Within SCAN, hexagonal GaNi2Si in P63/mmc, #194 (same cell size and shape as Ni2GaAl) is found to have an electronic density of states near the Fermi level (within about 0.2 eV) of 0.292 states/eV per atom.
Within LDA, In4Bi in P-3m1 is found to have an electronic density of states near the Fermi level (within about 0.2 eV) of 0.415 states/eV per atom.
MnAgF6 in R-3 (on the lattice of ReAgF6) was studied in r2SCAN, where its electronic density of states near the Fermi level (within about 0.2 eV) equals 0.448 states/eV per atom, its electron spin polarization in an energy window around E_F equals -99.93 % and its largest local spin magnetic moment μ_spin equals 2.586 μ_B.
Within PBEsol, Sc2PdCu in P4/mmm (on the lattice of Sc2PdAg) is found to have an electronic density of states near the Fermi level (within about 0.2 eV) of 0.818 states/eV per atom, a mean Fermi velocity ⟨v_F⟩ of 4.476 10⁵ m/s, a ħω_p (directional average) of 5.540 eV, a bare in-plane plasma frequency ω_p,ab of 5.649 eV, an intraband plasma energy for polarisation parallel to the c axis of 5.314 eV and a bulk resistivity × MFP, directional mean of 8.468 10⁻¹⁶ Ω m².
orthorhombic Al2InPAs2 in Immm, #71 was studied in HSE06, where its electronic density of states near the Fermi level (within about 0.2 eV) equals 0.306 states/eV per atom.
TaZrMo2P4 in Amm2 was studied in HSE06, where its electronic density of states near the Fermi level (within about 0.2 eV) equals 0.237 states/eV per atom.
Within HSE06, orthorhombic Al3AgPtRu in Amm2, #38 is found to have an electronic density of states near the Fermi level (within about 0.2 eV) of 0.387 states/eV per atom.
Within PBEsol, trigonal SnInSb in P3m1, #156 (uniaxial ε_[0001] = +1.5%, ε_⊥ = 0) is found to have an electronic density of states near the Fermi level (within about 0.2 eV) of 0.399 states/eV per atom and a mean Fermi velocity ⟨v_F⟩ of 8.861 10⁵ m/s.
Within revTPSS, cubic PdCu4La in F-43m, #216 is found to have an electronic density of states near the Fermi level (within about 0.2 eV) of 0.547 states/eV per atom.
HfZr2S2Se2Te2 in Cm was studied in HISS, where its electronic density of states near the Fermi level (within about 0.2 eV) equals 0.024 states/eV per atom.
Within BLYP, tetragonal GaCu2Ir in P4/mmm, #123 is found to have an electronic density of states near the Fermi level (within about 0.2 eV) of 0.272 states/eV per atom and a mean Fermi velocity ⟨v_F⟩ of 6.414 10⁵ m/s.
Within r2SCAN-L, trigonal Zr6N in P-31m, #162 is found to have an electronic density of states near the Fermi level (within about 0.2 eV) of 0.854 states/eV per atom.
Pt2Pd3 in I4/mmm (+1.5% biaxial strain in the (110) plane, other dimensions held) was studied in LAK, where its electronic density of states near the Fermi level (within about 0.2 eV) equals 1.876 states/eV per atom.
tetragonal Y2SiSe in P4/mmm, #123 (same cell size and shape as Sc2SiSe) was studied in optB88-vdW, where its electronic density of states near the Fermi level (within about 0.2 eV) equals 0.208 states/eV per atom and its mean Fermi velocity ⟨v_F⟩ equals 5.846 10⁵ m/s.
Within mBEEF, orthorhombic NiP2 in Pnnm, #58 is found to have an electronic density of states near the Fermi level (within about 0.2 eV) of 0.161 states/eV per atom.
Within HSE06, trigonal Sc3C2 in P-3m1, #164 (15 GPa) is found to have an electronic density of states near the Fermi level (within about 0.2 eV) of 0.182 states/eV per atom.
orthorhombic Zr2CN in Pnnm, #58 was studied in r2SCAN, where its electronic density of states near the Fermi level (within about 0.2 eV) equals 0.314 states/eV per atom.
rhombohedral BaGeN in R-3m, #166 was studied in r2SCAN, where its electronic density of states near the Fermi level (within about 0.2 eV) equals 1.083 states/eV per atom.
Within LDA, rhombohedral NiCu2Ba in R3m, #160 is found to have an electronic density of states near the Fermi level (within about 0.2 eV) of 0.568 states/eV per atom and a mean Fermi velocity ⟨v_F⟩ of 4.637 10⁵ m/s.
TiVSi2 in Immm was studied in PBEsol, where its electronic density of states near the Fermi level (within about 0.2 eV) equals 0.628 states/eV per atom, its mean Fermi velocity ⟨v_F⟩ equals 4.137 10⁵ m/s, its ħω_p (directional average) equals 5.039 eV and its bulk resistivity × MFP, directional mean equals 9.824 10⁻¹⁶ Ω m².
tetragonal Pd3CuSc4 in P4/mmm, #123 was studied in HSE06 (remark: doubtful), where its electronic density of states near the Fermi level (within about 0.2 eV) equals 0.452 states/eV per atom.
hexagonal ZnPtSr in P63/mmc, #194 was studied in HSE06 (remark: doubtful), where its electronic density of states near the Fermi level (within about 0.2 eV) equals 0.339 states/eV per atom.
Within AM05, TiCuAl in P4/nmm (on the lattice of VCuAl) is found to have an electronic density of states near the Fermi level (within about 0.2 eV) of 0.806 states/eV per atom.
hexagonal Al3Zn2Y in P6/mmm, #191 was studied in r2SCAN, where its electronic density of states near the Fermi level (within about 0.2 eV) equals 0.382 states/eV per atom, its ħω_p (directional average) equals 5.817 eV, its bare in-plane plasma frequency ω_p,ab equals 5.676 eV, its intraband plasma energy for polarisation parallel to the c axis equals 6.091 eV, its bulk resistivity × MFP, directional mean equals 11.30 10⁻¹⁶ Ω m² and its (ρλ)_ab equals 12.09 10⁻¹⁶ Ω m².